Cd4S3Te (space group R3m) | DFT (PBEsol) | volume per atom 26.9 Å3/atom
Co₂Ni₅RuGe₂Si₆ (space group P1, no. 1) | DFT (PBEsol) | volume per atom 11.5 Å3/atom
Ba₂Cu₃AgO₄ (space group C2/m, no. 12) | r2SCAN meta-GGA | volume per atom 17.0 Å3/atom
Ta₂W₄Ga₅B₃ (space group C2, no. 5) | PET-OMAD-S (machine-learned potential) | volume per atom 13.7 Å3/atom
Sn₂HgBi₂ (space group P1̄, no. 2) | r2SCAN meta-GGA | volume per atom 29.5 Å3/atom
Al₅InN₅As (space group Cm, no. 8) | MACE-MPA-0 (machine-learned potential) | volume per atom 13.0 Å3/atom
HfTiAuN (space group Cmcm) | DFT (PBEsol) | volume per atom 14.0 Å3/atom
Hf3ZrSe4H8 (space group R3m) | AM05 | volume per atom 11.7 Å3/atom
CuInTeS (space group P1, no. 1) | PET-OMat-S+D3(BJ) (machine-learned potential) | volume per atom 25.0 Å3/atom
SiS (space group C2/m, no. 12) | DFT-LDA (remark: doubtful: it relaxed to a cell whose proportions differ from the given one's by over 8%) | volume per atom 21.8 Å3/atom
Hf₃Ag (space group Pm3̄n, no. 223) | r2SCAN meta-GGA | volume per atom 20.5 Å3/atom
Ta₅W₄Pd (space group P4/mmm, no. 123) | r2SCAN meta-GGA | volume per atom 16.8 Å3/atom
In₂Al₂BAs₄P (space group Cm, no. 8) | HSE06 hybrid DFT | volume per atom 22.1 Å3/atom
PrNiO₂ (space group P4/mmm, no. 123) | SevenNet-l3i5 (machine-learned potential) | volume per atom 13.1 Å3/atom
SrAg₂Zn₂ (space group P4/nmm, no. 129) | DFT (PBEsol) | volume per atom 21.1 Å3/atom
Ca4Zn3In (space group I4/mmm) | r2SCAN meta-GGA | volume per atom 25.5 Å3/atom